Q: What does RPBE//PBE0-D3(BJ) give for the gas-phase reaction MoOCl4 → MoOCl3 + Cl?
A: The Δ_rH(298 K) is 207.0 kJ mol⁻¹.